When a (11-20) slab of NiCu (approx. thickness: 7 Å, orientation: {110} (parent cubic basis), substitution: Ru for outermost Cu) is calculated with r²SCAN, the work function is 4.35 eV. We ran PBEsol on a (001) slab of Cu (copper) (approximately 7 Å thick) and found that its work function is 4.68 eV. When the (001) surface of Ni3Sn2Sb2 (space group C2/m) (5.1 Å film) is calculated with PBE, the work function is 4.29 eV. We ran PBE+D3(BJ) on a free-standing 2D crystal of NbWSe4 (space group Cm, No. 8) (1-layer) and found that its work function is 5.32 eV.